* Ti4Rh4AsP3 in P-43m: HSE06 formation energy from the elements -1.21 eV/atom
* Mg2VNi9 in P4/mmm, Ta atom occupying a vanadium lattice site, 1/4 substitution: r²SCAN+rVV10 (remark: doubtful: the average over energy may be far from the value at the Fermi level itself, and can even change the other way) DOS near EF (about ±0.4 eV) 0.656 states/eV per atom, spin polarization around the Fermi energy -49.90 %